According to PET-OMAD-S (machine-learned potential), WV2 [No. 227] has a G_Hill of 83.24 GPa, a Hill Young's modulus EH of 222.8 GPa, a second-order elastic constant C11 of 353.2 GPa, a second-order elastic constant C12 of 168.1 GPa, a second-order elastic constant C44 of 77.57 GPa and a Poisson's ratio (Voigt–Reuss–Hill average) of 0.338. At the PET-MAD-S 1.6 (machine-learned potential) level, InGaTlSb3 [Cc] shows a G_Hill of 20.63 GPa, a Hill Young's modulus EH of 53.41 GPa, a Poisson's ratio (Voigt–Reuss–Hill average) of 0.295, a vL (polycrystal) of 3.379 km s⁻¹, a polycrystalline shear wave velocity of 1.823 km s⁻¹ and a θD from the mean sound velocity of 187.7 K. According to SevenNet-l3i5 (machine-learned potential), CaPdBi2O6 [R3] has a G_Hill of 30.00 GPa, a Hill Young's modulus EH of 81.36 GPa, a second-order elastic constant C11 of 153.4 GPa, a second-order elastic constant C12 of 104.9 GPa, a second-order elastic constant C13 of 66.71 GPa and a second-order elastic constant C33 of 103.7 GPa. According to PET-OMAD-S (machine-learned potential), Ba2LuVO6 [No. 225] has a G_Hill of 59.53 GPa, a Hill Young's modulus EH of 157.1 GPa, a second-order elastic constant C11 of 238.5 GPa, a second-order elastic constant C12 of 98.50 GPa, a second-order elastic constant C44 of 53.43 GPa and a Poisson's ratio (Voigt–Reuss–Hill average) of 0.320. According to PET-OMAD-S (machine-learned potential), Rb2TiBrCl5 [No. 107] has a G_Hill of 7.29 GPa, a Hill Young's modulus EH of 18.29 GPa, a largest normal-mode wavenumber at the simulation cell's Brillouin-zone center of 328.3 1/cm, a mixing enthalpy with respect to Fm-3m Rb2TiBr6 and Fm-3m Rb2TiCl6 of 1.598 meV atom⁻¹, a Poisson's ratio (Voigt–Reuss–Hill average) of 0.255 and a vL (polycrystal) of 2.650 km s⁻¹. At the SevenNet-0 (machine-learned potential) level, Ba2H2O2ClBr [No. 156] shows a G_Hill of 9.73 GPa, a Hill Young's modulus EH of 25.68 GPa, a second-order elastic constant C11 of 38.01 GPa, a second-order elastic constant C12 of 15.94 GPa, a second-order elastic constant C13 of 15.74 GPa and a second-order elastic constant C33 of 43.27 GPa. At the MACE-MPA-0 (machine-learned potential) level, Ga2Al3Se8 [No. 12] shows a G_Hill of 19.45 GPa, a Hill Young's modulus EH of 51.73 GPa, a Poisson's ratio (Voigt–Reuss–Hill average) of 0.330, a vL (polycrystal) of 4.004 km s⁻¹, a polycrystalline shear wave velocity of 2.018 km s⁻¹ and a θD from the mean sound velocity of 237.6 K. According to HSE06, Si2Ge3C [No. 44] has a G_Hill of 78.77 GPa, a Hill Young's modulus EH of 189.4 GPa, a Poisson's ratio (Voigt–Reuss–Hill average) of 0.202, an estimated Vickers hardness (empirical correlation) of 11.89 GPa, a vL (polycrystal) of 6.893 km s⁻¹ and a polycrystalline shear wave velocity of 4.212 km s⁻¹. According to PET-MAD-S 1.6 (machine-learned potential), ordered Ta3Mo0.5W1.5 [No. 38] has a G_Hill of 60.34 GPa, a Hill Young's modulus EH of 161.8 GPa, a Poisson's ratio (Voigt–Reuss–Hill average) of 0.340, a vL (polycrystal) of 3.848 km s⁻¹, a polycrystalline shear wave velocity of 1.893 km s⁻¹ and a θD from the mean sound velocity of 245.7 K. At the r2SCAN level, ordered PbS0.25Se0.75 [No. 123] shows a G_Hill of 30.01 GPa, a Hill Young's modulus EH of 75.72 GPa, a second-order elastic constant C11 of 92.19 GPa, a second-order elastic constant C12 of 54.59 GPa and a second-order elastic constant C13 of 14.12 GPa. According to SevenNet-0 (machine-learned potential), ordered SrS0.8Se0.2 [No. 12] has a G_Hill of 25.85 GPa, a Hill Young's modulus EH of 65.62 GPa, a Poisson's ratio (Voigt–Reuss–Hill average) of 0.269, a vL (polycrystal) of 4.671 km s⁻¹, a polycrystalline shear wave velocity of 2.624 km s⁻¹ and a θD from the mean sound velocity of 284.5 K. At the MACE-MPA-0 (machine-learned potential) level, Ti4TaAg3Al2 [No. 99] shows a G_Hill of 50.61 GPa, a Hill Young's modulus EH of 134.6 GPa, a second-order elastic constant C11 of 200.8 GPa, a second-order elastic constant C12 of 86.40 GPa, a second-order elastic constant C13 of 109.0 GPa and a second-order elastic constant C33 of 176.6 GPa. At the PET-MAD-S 1.6 (machine-learned potential) level, BaMgAg2Ga [No. 44] (remark: doubtful: it relaxed to a cell whose proportions differ from the given one's by over 8%) shows a G_Hill of 14.88 GPa, a Hill Young's modulus EH of 40.40 GPa, a Poisson's ratio (Voigt–Reuss–Hill average) of 0.357, a vL (polycrystal) of 3.342 km s⁻¹, a polycrystalline shear wave velocity of 1.575 km s⁻¹ and a θD from the mean sound velocity of 181.1 K. According to PBEsol, bismuth scandate (BiScO3) [No. 161] has a G_Hill of 49.45 GPa, a Hill Young's modulus EH of 129.3 GPa, a second-order elastic constant C11 of 214.3 GPa, a second-order elastic constant C12 of 117.5 GPa, a second-order elastic constant C13 of 61.36 GPa and a second-order elastic constant C33 of 142.4 GPa. At the PET-OMat-S (machine-learned potential) level, Cu2ZnTiS2Se2 [No. 42] shows a G_Hill of 18.72 GPa, a Hill Young's modulus EH of 51.56 GPa, a Poisson's ratio (Voigt–Reuss–Hill average) of 0.377, a vL (polycrystal) of 4.528 km s⁻¹, a polycrystalline shear wave velocity of 2.014 km s⁻¹ and a θD from the mean sound velocity of 246.1 K. At the PBEsol level, FrRbTiCl6 [No. 216] shows a G_Hill of 6.01 GPa, a Hill Young's modulus EH of 15.43 GPa, a second-order elastic constant C11 of 18.05 GPa, a second-order elastic constant C12 of 8.79 GPa and a second-order elastic constant C44 of 7.16 GPa. At the PBEsol level, BaCa2SeO6 [R-3] shows a G_Hill of 44.88 GPa, a Hill Young's modulus EH of 117.4 GPa, a second-order elastic constant C11 of 189.0 GPa, a second-order elastic constant C12 of 79.80 GPa, a second-order elastic constant C13 of 52.39 GPa and a second-order elastic constant C33 of 173.5 GPa. At the PET-MAD-S 1.6 (machine-learned potential) level, ordered Ga0.5Al0.5P0.5Sb0.5 [No. 17] shows a G_Hill of 35.49 GPa, a Hill Young's modulus EH of 89.47 GPa, a largest normal-mode wavenumber at the simulation cell's Brillouin-zone center of 381.1 1/cm, a Poisson's ratio (Voigt–Reuss–Hill average) of 0.261, an estimated Vickers hardness (empirical correlation) of 5.359 GPa and a vL (polycrystal) of 5.092 km s⁻¹. According to PET-OMat-S (machine-learned potential), TaNi [No. 129] has a G_Hill of 69.41 GPa, a Hill Young's modulus EH of 187.0 GPa, a second-order elastic constant C11 of 260.0 GPa, a second-order elastic constant C12 of 218.7 GPa, a second-order elastic constant C13 of 138.7 GPa and a second-order elastic constant C33 of 322.4 GPa. According to PET-OMat-S (machine-learned potential), Zr3MoPd2Si3 [Amm2] has a G_Hill of 79.55 GPa, a Hill Young's modulus EH of 204.4 GPa, a Poisson's ratio (Voigt–Reuss–Hill average) of 0.285, a vL (polycrystal) of 5.996 km s⁻¹, a polycrystalline shear wave velocity of 3.289 km s⁻¹ and a θD from the mean sound velocity of 426.9 K. According to PET-OMat-S (machine-learned potential), CaLa2Cu [R-3m] has a G_Hill of 6.28 GPa, a Hill Young's modulus EH of 17.30 GPa, a second-order elastic constant C11 of 33.46 GPa, a second-order elastic constant C12 of 15.94 GPa, a second-order elastic constant C13 of 18.34 GPa and a second-order elastic constant C33 of 40.59 GPa. At the PET-OMAD-S (machine-learned potential) level, ZrTa2Ru [P4mm] shows a G_Hill of 62.31 GPa, a Hill Young's modulus EH of 167.0 GPa, a second-order elastic constant C11 of 263.3 GPa, a second-order elastic constant C12 of 155.4 GPa, a second-order elastic constant C13 of 125.0 GPa and a second-order elastic constant C33 of 238.3 GPa. According to MACE-MPA-0 (machine-learned potential), Mn3Pb [No. 225] (remark: not the ground state) has a G_Hill of 27.67 GPa, a Hill Young's modulus EH of 74.31 GPa, a second-order elastic constant C11 of 85.42 GPa, a second-order elastic constant C12 of 75.43 GPa, a second-order elastic constant C44 of 70.10 GPa and a Poisson's ratio (Voigt–Reuss–Hill average) of 0.343. According to PBEsol, Ba2SrNAs [No. 123] has a G_Hill of 30.07 GPa, a Hill Young's modulus EH of 73.69 GPa, a second-order elastic constant C11 of 88.06 GPa, a second-order elastic constant C12 of 23.16 GPa, a second-order elastic constant C13 of 19.25 GPa and a second-order elastic constant C33 of 103.6 GPa.